{"formula": "wurtzite AlN", "sg": "P63mc, No. 186", "case": "B substituting for Al complexed with the N vacancy, charge 0, spin 1/2, about Cs symmetry, nucleus: Al with 3 N at 1.90 to 1.92 Å, 3.34 Å from the atom with the most spin, mean of 2 alike", "xc": "DD-PBE0 on HSE06 geometries", "remark": "the isotropic part lacks core polarization", "a_iso(²⁷Al) [MHz]": 4.89, "²⁷Al dipolar hyperfine coupling b (A_∥ = a_iso + 2b) [MHz]": 2.90}